formula & symmetry & functional & remark & formation enthalpy [eV atom⁻¹] \\
\hline
Ti$_5$Si & R32 & HSE06 & doubtful: it includes the strain energy of another functional's geometry & -0.3 \\
Al$_5$N$_2$AsSb$_2$ & Imm2 & PBEsol & - & -0.5 \\
GaAlAsSb & Pmm2 & LDA & doubtful: it includes the strain energy of another functional's geometry & -0.2 \\
Zr2Ni2GaSb & I-42d & r²SCAN & - & -0.8 \\